Computed values

lithium cobalt carbide LiCo3C (Pm-3m), double counting: fixed, bands: pbesol, kelvin: 600 by PBEsol+DMFT at 600 K with a fixed double counting → magnetic-ion share of the DMFT DOS at the gap edge where that share is smaller (0 if gapless or if a wide band sets the gap) 0.00 %